PBE0-D3(BJ) gives gaseous PCl2(SMe) a dipole moment μ of 1.81 D, an E_HOMO of -7.64 eV, a calculated energy difference between the LUMO and the HOMO of 6.14 eV, a zero-point vibrational correction of 113.0 kJ/mol, a S°(298 K) of 362 J/(mol K) and a harmonic frequency of the mode with the highest IR intensity of 481 cm-1.